Computed values

When the aqueous conversion of [Mn(C3H4N2)(OH)(H2O)4]⁺ (distorted octahedral, sextet, ligand bound by 1 ring N, protonated at ring N) to [Mn(C3H4N2)(OH)(H2O)3]⁺ (trigonal bipyramidal, sextet, ligand bound by 1 ring N, protonated at ring N) (balanced by liquid water; ligand, in any protonation state: imidazole) is calculated with ωB97M-V/SMD//B3LYP-D4 with no outer waters (remark: not checked against measurements), the Gibbs energy change under standard-state conditions at 25 °C is -7.3 kJ/mol.
We ran LC-ωPBE-D3(BJ)/SMD//B3LYP-D4 with no outer waters on the aqueous conversion of [Zr(C2O4)2(H2O)4] (square antiprismatic, singlet, ligand bound by 4 carboxyl O) to [Zr(C2O4)2(H2O)5] (tricapped trigonal prismatic, singlet, ligand bound by 4 carboxyl O) (balanced by liquid water; ligand, in any protonation state: oxalate) (remark: not checked against measurements) and found that its Gibbs energy change under standard-state conditions at 25 °C is 36.9 kJ/mol.
When the aqueous conversion of [MoO2(C3H2O4)(OH)(H2O)]⁻ (distorted octahedral, singlet, ligand bound by 2 carboxyl O) to [MoO2(C3H2O4)(OH)]⁻ (trigonal bipyramidal, singlet, ligand bound by 2 carboxyl O) (balanced by liquid water; ligand, in any protonation state: malonate) is calculated with PBE0-D3(BJ)/SMD//B3LYP-D4 with no outer waters (remark: not checked against measurements), the Gibbs energy change under standard-state conditions at 25 °C is -3.2 kJ/mol.
We ran LC-ωPBE-D3(BJ)/SMD//B3LYP-D4 with no outer waters on the aqueous conversion of [Mn(OH)2(H2O)3] (distorted trigonal bipyramidal, sextet) to [Mn(OH)2(H2O)2] (tetrahedral, sextet) (reaction balanced with liquid water) (remark: not checked against measurements) and found that its Gibbs energy change under standard-state conditions at 25 °C is -3.1 kJ/mol.
When the aqueous conversion of [VO2(H2PO4)(OH)]⁻ (tetrahedral, singlet, ligand bound by 1 phosphoryl O, protonated at phosphoryl O ×2) to [VO2(HPO4)(H2O)]⁻ (trigonal bipyramidal, singlet, ligand bound by 2 phosphoryl O, protonated at phosphoryl O) (balanced by liquid water; ligand, in any protonation state: phosphate) is calculated with ωB97M-V/SMD//B3LYP-D4 with no outer waters (remark: not checked against measurements), the Gibbs energy change under standard-state conditions at 25 °C is 11.1 kJ/mol.
When the aqueous conversion of [La(C3H2O4)(H2O)8]⁺ (capped square antiprismatic, singlet, ligand bound by 1 carboxyl O) to [La(C3H2O4)(H2O)6]⁺ (square antiprismatic, singlet, ligand bound by 2 carboxyl O) (balanced by liquid water; ligand, in any protonation state: malonate) is calculated with PBE0-D3(BJ)/SMD//B3LYP-D4 with no outer waters (remark: not checked against measurements), the Gibbs energy change under standard-state conditions at 25 °C is -10.6 kJ/mol.
We ran PBE0-D3(BJ)/SMD//B3LYP-D4 with no outer waters on the aqueous conversion of [Ce(H3SiO4)(H2O)7]²⁺ (dodecahedral, doublet, ligand bound by 1 O, protonated at O ×3) to [Ce(H3SiO4)(H2O)6]²⁺ (capped trigonal prismatic, doublet, ligand bound by 1 O, protonated at O ×3) (balanced by liquid water; ligand, in any protonation state: silicate) (remark: not checked against measurements) and found that its Gibbs energy change under standard-state conditions at 25 °C is 2.5 kJ/mol.
We ran PBE0-D3(BJ)/SMD//B3LYP-D4 with no outer waters on the aqueous conversion of [Mn(C6H4O2)(H2O)4] (octahedral, sextet, ligand bound by 2 phenolic O) to [Mn(C6H4O2)(H2O)3] (trigonal bipyramidal, sextet, ligand bound by 2 phenolic O) (balanced by liquid water; ligand, in any protonation state: catecholate) (remark: not checked against measurements) and found that its Gibbs energy change under standard-state conditions at 25 °C is 0.8 kJ/mol.
We ran PBE0-D3(BJ)/SMD//B3LYP-D4 with no outer waters on the aqueous conversion of [TaO(NH3)(OH)3(H2O)] (distorted octahedral, singlet) to [Ta(NH3)(OH)5] (octahedral, singlet) (reaction balanced with liquid water) (remark: not checked against measurements) and found that its Gibbs energy change under standard-state conditions at 25 °C is -6.6 kJ/mol.
When the aqueous conversion of [RuF(OH)2(H2O)3]⁺ (octahedral, triplet) to [RuOF(H2O)4]⁺ (octahedral, triplet) (reaction balanced with liquid water) is calculated with LC-ωPBE-D3(BJ)/SMD//B3LYP-D4 with no outer waters (remark: not checked against measurements), the Gibbs energy change under standard-state conditions at 25 °C is 0.8 kJ/mol.
When the aqueous conversion of [FeCl2(OH)(H2O)2] (distorted trigonal bipyramidal, sextet) to [FeCl2(OH)(H2O)3] (octahedral, sextet) (balanced by liquid water) is calculated with ωB97M-V/SMD//B3LYP-D4 with no outer waters (remark: not checked against measurements), the Gibbs energy change under standard-state conditions at 25 °C is 3.7 kJ/mol.
When the aqueous conversion of [Pb(C6H4O2)(H2O)2] (distorted seesaw, singlet, ligand bound by 2 phenolic O) to [Pb(C6H4O2)(H2O)] (trigonal pyramidal, singlet, ligand bound by 2 phenolic O) (balanced by liquid water; ligand, in any protonation state: catecholate) is calculated with PBE0-D3(BJ)/SMD//B3LYP-D4 with no outer waters (remark: not checked against measurements), the Gibbs energy change under standard-state conditions at 25 °C is -6.9 kJ/mol.
When the aqueous conversion of [Zn(H2P2O7)(H2O)4] (octahedral, singlet, ligand bound by 2 phosphoryl O, protonated at phosphoryl O ×2) to [Zn(H2P2O7)(H2O)5] (octahedral, singlet, ligand bound by 1 phosphoryl O, protonated at phosphoryl O ×2) (balanced by liquid water; ligand, in any protonation state: pyrophosphate) is calculated with ωB97M-V/SMD//B3LYP-D4 with no outer waters (remark: not checked against measurements), the Gibbs energy change under standard-state conditions at 25 °C is 11.6 kJ/mol.
We ran PBE0-D3(BJ)/SMD//B3LYP-D4 with no outer waters on the aqueous conversion of [Hf(C2H5O7P2)(OH)(H2O)3] (pentagonal bipyramidal, singlet, ligand bound by 3 phosphoryl O, protonated at alcohol O and phosphoryl O) to [Hf(C2H6O7P2)(OH)2(H2O)] (octahedral, singlet, ligand bound by 1 alcohol OH and 2 phosphoryl O, protonated at coordinated alcohol O and phosphoryl O ×2) (balanced by liquid water; ligand, in any protonation state: 1-hydroxyethane-1,1-diphosphonate) (remark: not checked against measurements) and found that its Gibbs energy change under standard-state conditions at 25 °C is -5.7 kJ/mol.
We ran LC-ωPBE-D3(BJ)/SMD//B3LYP-D4 with no outer waters on the aqueous conversion of [In(C6H5O7)(H2O)3] (octahedral, singlet, ligand bound by 1 alcohol O and 2 carboxyl O, protonated at carboxyl O) to [In(C6H6O7)(OH)(H2O)2] (octahedral, singlet, ligand bound by 1 alcohol O and 2 carboxyl O, protonated at carboxyl O ×2) (balanced by liquid water; ligand, in any protonation state: citrate) (remark: not checked against measurements) and found that its Gibbs energy change under standard-state conditions at 25 °C is 19.4 kJ/mol.
We ran LC-ωPBE-D3(BJ)/SMD//B3LYP-D4 with no outer waters on the aqueous conversion of [Ni(C2H8N2)2(H2O)2]²⁺ (octahedral, triplet, ligand bound by 4 amine N) to [Ni(C2H8N2)2]²⁺ (square planar, singlet, ligand bound by 4 amine N) (balanced by liquid water; ligand, in any protonation state: ethylenediamine) (remark: not checked against measurements) and found that its Gibbs energy change under standard-state conditions at 25 °C is 5.0 kJ/mol.
We ran r2SCAN-D4/SMD//B3LYP-D4 with no outer waters on the aqueous conversion of [SbF2(OH)3]²⁻ (roughly square pyramidal, singlet) to [SbOF2(OH)]²⁻ (seesaw, singlet) (reaction balanced with liquid water) (remark: not checked against measurements) and found that its Gibbs energy change under standard-state conditions at 25 °C is 19.1 kJ/mol.
We ran LC-ωPBE-D3(BJ)/SMD//B3LYP-D4 with no outer waters on the aqueous conversion of [Pb(CH2N5)(H2O)4]⁺ (roughly square pyramidal, singlet, ligand bound by 1 ring N) to [Pb(CH3N5)(OH)(H2O)]⁺ (trigonal pyramidal, singlet, ligand bound by 1 ring N, protonated at ring N) (balanced by liquid water; ligand, in any protonation state: 5-aminotetrazolate) (remark: not checked against measurements) and found that its Gibbs energy change under standard-state conditions at 25 °C is -5.1 kJ/mol.
We ran ωB97M-V/SMD//B3LYP-D4 with no outer waters on the aqueous conversion of [Ni(C6H6O7)(H2O)3] (octahedral, triplet, ligand bound by 1 alcohol OH and 2 carboxyl O, protonated at carboxyl O and coordinated alcohol O) to [Ni(C6H6O7)(H2O)5] (octahedral, triplet, ligand bound by 1 carboxyl O, protonated at alcohol O and carboxyl O) (balanced by liquid water; ligand, in any protonation state: citrate) (remark: not checked against measurements) and found that its Gibbs energy change under standard-state conditions at 25 °C is 28.8 kJ/mol.
We ran PBE0-D3(BJ)/SMD//B3LYP-D4 with no outer waters on the aqueous conversion of [CrF3(OH)2(H2O)]²⁻ (octahedral, quartet) to [CrF3(OH)2]²⁻ (square pyramidal, quartet) (balanced by liquid water) (remark: not checked against measurements) and found that its Gibbs energy change under standard-state conditions at 25 °C is 12.3 kJ/mol.
We ran LC-ωPBE-D3(BJ)/SMD//B3LYP-D4 with no outer waters on the aqueous conversion of [Ce(C2H5NO2)(OH)(H2O)5]³⁺ (distorted dodecahedral, singlet, ligand bound by 2 carboxyl O, protonated at amine N) to [Ce(C2H5NO2)(OH)(H2O)6]³⁺ (tricapped trigonal prismatic, singlet, ligand bound by 2 carboxyl O, protonated at amine N) (balanced by liquid water; ligand, in any protonation state: glycinate) (remark: not checked against measurements) and found that its Gibbs energy change under standard-state conditions at 25 °C is 11.2 kJ/mol.
When the aqueous conversion of [Cu(C3H2O4)(H2O)3] (square pyramidal, doublet, ligand bound by 2 carboxyl O) to [Cu(C3H2O4)(H2O)4] (octahedral, doublet, ligand bound by 2 carboxyl O) (balanced by liquid water; ligand, in any protonation state: malonate) is calculated with ωB97M-V/SMD//B3LYP-D4 with 12 explicit outer waters and a learned potential's vibrations (remark: not checked against measurements; unsure by about 10 kJ/mol), the Gibbs energy change under standard-state conditions at 25 °C is 10.0 kJ/mol.
When the aqueous conversion of [Mg(C6H5O7)(H2O)3]⁻ (octahedral, singlet, ligand bound by 1 alcohol OH and 2 carboxyl O, protonated at coordinated alcohol O) to [Mg(C6H5O7)(H2O)4]⁻ (octahedral, singlet, ligand bound by 1 alcohol OH and 1 carboxyl O, protonated at coordinated alcohol O) (balanced by liquid water; ligand, in any protonation state: citrate) is calculated with ωB97M-V/SMD//B3LYP-D4 with no outer waters (remark: not checked against measurements), the Gibbs energy change under standard-state conditions at 25 °C is 23.1 kJ/mol.
We ran r2SCAN-D4/SMD//B3LYP-D4 with no outer waters on the aqueous conversion of [Cu(CH4N2O)(H2O)2]⁺ (distorted T-shaped, singlet, ligand bound by 1 carbonyl O) to [Cu(CH4N2O)(H2O)3]⁺ (tetrahedral, singlet, ligand bound by 1 amide N) (balanced by liquid water; ligand, in any protonation state: urea) (remark: not checked against measurements) and found that its Gibbs energy change under standard-state conditions at 25 °C is 15.6 kJ/mol.